First-principles data

Q: What does r²SCAN give for LaMgRh2Ga2 [P-3m1, No. 164]?
A: The Ga 4s orbital occupancy per atom is 1.2, the band center ε_4s − EF of occupied Ga states is -6.76 eV, the Ga 4p orbital occupancy per atom is 2.2 and the band center ε_4p − EF of occupied Ga states is -2.75 eV.

Q: What does r²SCAN give for TaO2 [I41/amd, No. 141]?
A: The Ta 5d orbital occupancy per atom is 2.8, the band center ε_5d − EF of occupied Ta states is -5.48 eV, the O 2p orbital occupancy per atom is 4.9 and the band center ε_2p − EF of occupied O states is -6.18 eV.